Simulation summary

According to r²SCAN ΔSCF, Al on Si's site next to P on Si's site in HfSiO4 (space group I41/amd) (charge 0, atom: P with 4 O at 1.54 to 1.55 Å, part of the defect) (remark: such values missed their lab check, which had only other elements) has a core-level P 2p binding-energy shift (relative to P on Si's site at charge +1) of -0.30 eV, an initial-state part of the P 2p shift (relative to P on Si's site at charge +1) of -0.30 eV and a final-state (screening) part of the P 2p shift (relative to P on Si's site at charge +1) of 0.00 eV.
According to r²SCAN ΔSCF, a defect pair of S incorporated on the P sublattice and H at an interstitial site in ZB InP (charge 0, atom: P with 4 In at 2.53 to 2.57 Å, 3.1 Å from the defect) (remark: such values missed their lab check, which had only other elements; one k-point can split like atoms by about 0.3 eV) has a core-level P 2p binding-energy shift (relative to the perfect crystal) of -0.14 eV, an initial-state part of the P 2p shift (relative to the perfect crystal) of -0.14 eV and a final-state (screening) part of the P 2p shift (relative to the perfect crystal) of 0.00 eV.
At the PBEsol ΔSCF on r²SCAN geometries level, a defect pair of N incorporated on the P sublattice and a Ga vacancy defect in zinc-blende GaP (charge -3, atom: P with 3 Ga at 2.31 to 2.32 Å, 2.1 Å from the defect) (remark: such values missed their lab check, which had only other elements; one k-point can split like atoms by about 0.3 eV) shows a core-level P 2p binding-energy shift (relative to the perfect crystal) of -1.52 eV.